Sr5Bi3F (I4/mcm), at 300 K
functional: r²SCAN+rVV10
frequency below which heat is carried (50%): 29 cm-1
frequency below which heat is carried (90%): 102 cm-1